GaMo4Se4S4 in F-43m, (100) surface, slab: large by RPBE → RPBE-calculated chlorine adsorption energy ΔE_Cl* -0.04 eV
Ag3AsS4 in P-43m, (100) surface by RPBE (remark: relaxed again to a volume 8% larger than its try's) → RPBE-calculated chlorine adsorption energy ΔE_Cl* 0.69 eV
(011)-oriented orthorhombic YMg3Ga2 surface in Immm by RPBE → RPBE-calculated chlorine adsorption energy ΔE_Cl* -2.064 eV
ZrCu4Ag in F-43m by RPBE (remark: −2.01 eV on another face) → RPBE-calculated chlorine adsorption energy ΔE_Cl* -1.45 eV